Calculated properties

| Compound | Symmetry | Case | Functional | Remark | Theoretical band-gap energy [eV] | measured |
|---|---|---|---|---|---|---|
| monoclinic Mn1 Se4 Ti2 | C2/m | spins up-up-down | r²SCAN | - | 0.00 | - |
| In2Si4O11 | P-1 | - | HSE06+D3 | - | 4.06 | - |
| monoclinic Ca5 P8 | C2/m | - | TPSS | - | 1.24 | - |
| Sn4Si3 | R3m | +2% biaxial strain in the (0001) plane | PBEsol | - | 0.00 | - |
| beta-WO3 | Pbcn | -3% biaxial strain in the (001) plane, other dimensions held | HSE06 | - | 3.05 | unstrained WO3 (phase not stated): band gap 2.6 eV (direct) |
| triclinic C6H12S2 | P-1 | - | LDA | - | 2.14 | - |
| rhombohedral Bi1 Cr1 Se2 | R-3m | - | HISS | - | 0.00 | - |
| hexagonal C3 In5 N1 | P6_3mc | - | r2SCAN+rVV10 | - | 0.00 | - |
| monoclinic Cr3 Ru7 | C2/m | - | HSE06 | - | 0.00 | - |
| rhombohedral Cl6 In2 K1 Y1 | R3 | R3 order with 40% unlike pairs | mBJ | doubtful: a label or description may not fit the structure that was computed | 3.82 | - |
| monoclinic Bi1 Hf4 Ni4 Sb3 | P2_1/m | - | r2SCAN+rVV10 | - | 0.00 | - |
| tetragonal Ag2 Fe1 S4 Tl1 | I-4 | on the lattice of Ag2TlInS4 | r²SCAN | - | 0.00 | - |
| trigonal Bi1 Ga1 O6 W1 | P312 | - | DD-r2SCANH | - | 3.00 | - |
| tetragonal Cs4 N8 Nb3 Ta1 | P-4 | - | LDA | - | 1.76 | - |
| Ga2TeSe4 | I4/m | +2% uniaxial strain along [001], other dimensions held | HSE06 | - | 2.31 | - |
| tetragonal Cl8 Pb1 Sr1 Zn2 | I-4 | on the lattice of SrCaZn2Cl8 | PBEsol | - | 4.28 | - |
| Tl5Sn3 | P4/mmm | - | HSE06 | doubtful: it relaxed to a cell whose proportions differ from the given one's by over 8% | 0.00 | - |
| 4H-ZnS | P63mc | +1% biaxial strain in the (11-20) plane | mBJ | - | 3.63 | unstrained ZnS (4H, P63mc): band gap 3.85 eV |
| monoclinic Ag2 O4 Si1 Zn1 | Pc | +1.5% biaxial strain in the (010) plane | HSE06 | - | 2.25 | - |
| trigonal Fe3 Ni1 Pt2 | P3m1 | - | PBEsol+DMFT | - | 0.00 | - |
| tetragonal Al2 Rh1 Ru2 Ta1 | P4mm | - | HSE06 | - | 0.00 | - |
| rhombohedral Pb2 S4 Sn1 Zn1 | R-3m | on the lattice of Pb2CdSnS4 | optB86b-vdW | - | 0.26 | - |
| hexagonal Co1 Fe1 In1 | P6_3/mmc | - | PBEsol+SOC | - | 0.00 | - |
| hexagonal In1 O9 W3 | P6mm | - | HSE06 | - | 0.00 | - |